First-principles data

compound & case & method & remark & result \\
\hline
OH-covered amorphous Al$_{2}$O$_{3}$ (7.2 nm⁻²) & etch step *Al + *OH + HF(g) + HF(g) → *Al-F + HF(g) + H2O(g) (HF turning OH into H2O, with a second HF as the proton's relay), surface unit cell of 1.11 nm² & r²SCAN+rVV10 & not checked against measurements; one patch of a glass that a learned potential made; other bonds change too; the surface is metastable, as it has a lower form & energy barrier from the adsorbed state 0.41 eV \\
Ga–As bond cleavage in Ga(OH)$_{2}$(H$_{2}$O)-AsH$_{2}$ (a cluster model of GaAs) by OH⁻ in aqueous solution & no further explicit waters, etchant at 1 mol/L, hydrolysis & ωB97M-V/SMD//B3LYP-D4 & this method missed its lab check; includes the metal's uptake of water; the metal may hold too few waters; with so few waters the separated reactants lie too high, so the etchant seems too reactive & ΔG(separated reactants → reactant complex) at 25 °C -87.9 kJ mol⁻¹; free energy of activation for step 1 (Ga-As bond rupture with Ga-O bond formation) relative to the separate reactants at 25 °C 0.5 kJ mol⁻¹; Gibbs energy of the intermediate relative to the separated reactants (with the bond broken and no new group other than water on the metal, 25 °C) -16.7 kJ/mol; Gibbs free energy of the product complex relative to the separated reactants at 25 °C -91.1 kJ mol⁻¹ \\
Al$_{0.25}$Ga$_{0.75}$N with SiO$_{2}$ films on its polar faces & Si atom (bonded to 4 O at 1.59 to 1.67 Å; 2.3 Å into the amorphous SiO2 from the interface at the N face (000-1) of Al0.25Ga0.75N) in a stack & PBEsol ΔSCF on HSE06 geometries & atoms' shifts narrowly missed their lab check; one small model of the interface; the frozen core made Si's shifts 12% too large in test molecules & Si 2p chemical shift from the average binding energy in the bulk-like region of the amorphous SiO$_{2}$ -0.85 eV; ΔE$_{B}$(Si 2p, initial state) relative to the amorphous SiO$_{2}$ interior mean -0.51 eV; ΔBE(Si 2p) from final-state screening (vs. a-SiO$_{2}$ interior average) -0.34 eV \\
bare cubic TaN(100), distorted & O atom (bonded to O, and to Ta of the surface; one of 2 alike) of intact adsorbed O2, coverage 0.65 per nm² & PBEsol ΔSCF on r²SCAN+rVV10 geometries & not checked against measurements; the thin slab distorts; the surface is metastable, as it has a lower form; the slab is probably too thin, so it may be 0.4 eV off; at best metastable, as a reacted form is lower & O 1s binding energy shift relative to O bonded to 2 H in gas-phase H$_{2}$O, with the work function of the adsorbate-free surface added -5.41 eV \\
the reaction CCHC* → CCC* + H* on Al-terminated Al3Ti(110) & - & RPBE//rev-vdW-DF2 & - & activation barrier relative to the adsorbed reactant 1.50 eV \\
La,Y-codoped t-HfO$_{2}$ (P42/nmc) with 6.25% La and 6.25% Y on the cation sublattice and 3.12% of O sites vacant for charge compensation & no applied stress, one SQS realization with cell contents Hf$_{28}$La$_{2}$Y$_{2}$O$_{62}$ & GGA-PBEsol & the same calculation in r2SCAN+rVV10 missed its lab check; the tetragonal cell is distorted, and is tetragonal only on average & direction-averaged clamped-strain static permittivity 35.0; lowest principal static dielectric constant at constant strain 23.4; intermediate principal value of the clamped static dielectric tensor 36.6; largest principal static ε$_{r}$ at constant strain 45.0 \\
zb-GaN:Be,Sn with Be on 16.7% and Sn on 16.7% of cation sites & no applied stress, one SQS realization with cell contents Ga$_{32}$Be$_{8}$Sn$_{8}$N$_{48}$ & r²SCAN & not checked against measurements & E − E$_{wz}$ -5.7 meV per formula unit \\
SrSnO$_{3}$ perovskite & (001) film, biaxial ε$_{∥}$ = +2%, SG Pnma & GGA-PBEsol & not checked against measurements & strain energy E$_{strain}$ relative to the zero-stress cell 42.2 meV per formula unit; mean in-plane stress (positive for tension) 5.2 GPa \\